First-principles data

Tl2BaO2 (space group No. 166) | r2SCANh | magnetization M 0.00 μ_B/atom
TlLaF4 (space group No. 123) | HSE06 | computed band-gap energy 5.03 eV